Calculated properties

| Formula | Space group | Case | Functional | Remark | Result |
|---|---|---|---|---|---|
| Mn3Pt2Ni5 | Pmmm | (110) surface, 4.2 Å film | DFT (r2SCAN) | - | average nearest-neighbor distance 2.474 Å; slab thickness d between the centres of the outermost atoms 2.336 Å; min. internuclear distance 2.425 Å |
| CaCu8Zn4 | C2/m | In substituting for Zn, 1 in 8 | MACE-MPA-0 (machine-learned potential) | - | substitution energy 0.6 eV |
| Ca₂MnBr₆ | #12 | 2D form, 2-layer-thick film | SCAN | - | IP 6.8 eV |
| Ti3Cu | P4/mmm | neutral Cu-on-Ti antisite (next to 4 Cu and 8 Ti), 32-atom cell, Cu-rich | hybrid DFT (HSE06) | doubtful: it includes the strain energy of another functional's geometry | formation enthalpy 0.5 eV |
| Al₄PAs₂Sb | #38 | neutral V_Al (next to 2 As and 2 P), 32-atom supercell, elemental reference states | DFT (r2SCAN) | - | formation enthalpy 4.5 eV |
| Ba₂CdB₂O₆ | - | (100) thin film, ≈8 Å thick, Ba → Pb substitution at the outermost Ba sites | DFT (LDA) | - | electron affinity (EA) 3.4 eV |
| MnCu3Al6 | P3m1 | (11-20) surface, 6.1 Å film | hybrid DFT (HSE06) | - | magnetic moment per atom 0.4 Bohr magnetons per atom |
| Pd₁₃Sn₂ | #2 | (001) surface, 15.4 Å thick film | DFT-PBEsol | - | surface formation energy 1.9 J m⁻² |
| Nb₂RuPd₅ | #55 | neutral Oᵢ, 32-atom supercell, elemental reference states | hybrid DFT (HSE06) | doubtful: it includes the strain energy of another functional's geometry | formation enthalpy -0.7 eV |
| CsCrSe₂ | #166 | Sb_Se, 1/14 substitution | hybrid DFT (HSE06) | - | computed energy gap between occupied and unoccupied states 0.471 eV; total spin moment per cell 22 Bohr magnetons; maximum local spin moment 3.324 Bohr magnetons |
| InAlBP₃ | #31 | (100) surface, 11.1 Å thick film | hybrid DFT (HSE06) | - | computed Eg (direct) 1.828 eV |
| Fe2Al | I4/mmm | (100) surface, 4.3 Å film | r2SCAN+rVV10 | doubtful: it includes the strain energy of another functional's geometry | surface formation energy 2.5 J m⁻² |
| Sc4Ir7Ge6 | Im-3m | W substituting for Sc, 1 in 8 | rev-vdW-DF2 | doubtful: it includes the strain energy of another functional's geometry | substitution energy 4.1 eV |
| TiNbSe | #129 | - | r2SCAN+D3(BJ) | - | unit-cell edge length a 3.345 Å; c 9.805 Å |
| YRh₃P | #107 | neutral V_Y, 25 atoms per supercell | DFT (r2SCAN) | - | N(E) within ~0.4 eV of EF 0.699 states/eV per atom |
| Sc₂NiAl | #123 | (110) surface, 9.1 Å thick film | DFT-PBEsol | - | N(E) within ~0.2 eV of EF 0.824 states/eV per atom |
| MnBiO₄ | #141 | (110) surface, 5.1 Å thick film | r2SCAN+rVV10 | - | maximum local spin moment 1.519 Bohr magnetons |
| YB2C | Pbam | (010) surface, 3.4 Å film | DFT (r2SCAN) | - | work function φ 2.7 eV |
| HfRhAs | #62 | (010) surface, 7.8 Å thick film | r2SCAN+SOC | doubtful: it includes the strain energy of another functional's geometry | surface formation energy 2.0 J m⁻² |
| Au₄CuGa | #65 | (010) surface, 5.4 Å thick film | DFT (r2SCAN) | doubtful: the k-mesh, or the interpolation on it, may be too coarse | work function φ 4.7 eV |
| Pt₃CdO₆ | #65 | Ag_Cd, 1/4 substitution | MS1 | doubtful | total spin moment per cell 0.500 Bohr magnetons; maximum local spin moment 0.200 Bohr magnetons |
| LaCuSe2 | P21/c | P substituting for Se (3-fold site), 1 in 16 | r2SCAN+D3(BJ) | - | computed maximum gap around the Fermi energy 1.122 eV; computed energy gap between occupied and unoccupied states 0.000 eV |
| WRu6Al5 | Cmmm | (010) surface, 6.3 Å film | MGGAC | - | work function φ 4.8 eV |
| CuInCrS₄ | #74 | - | DFT-PBEsol | - | unit-cell edge length a 7.006 Å; b 7.157 Å; c 10.19 Å |